DFT results

Within LAK on r2SCAN geometries, an O atom (bonded to 1 In, 1 Ga and 2 Zn; 2.84 Å from the defect) at an O vacancy (charge 0; the missing O was bonded to 3 In and 1 Ga; nearest metals In at 2.2 Å, Ga at 2.2 Å, In at 2.4 Å, In at 2.8 Å and In at 3.0 Å) in amorphous InGaZnO4 of low density (5.53 g/cm³) (remark: such values missed their lab check; a learned potential made the glass) is found to have a quadrupole coupling C_Q of ¹⁷O of 2.23 MHz.